Formula & System & Method & Remark & Most stable charge state over the full E$_F$ range of the a-HfO$_2$ bandgap [e] \\
\hline
an O vacancy with added F near the interface of amorphous HfO2 on amorphous Al2O3 & 5.0 Å into the amorphous Al2O3 from interface 1 & r2SCAN & one site in one model; shallow levels aren't counted & 1 \\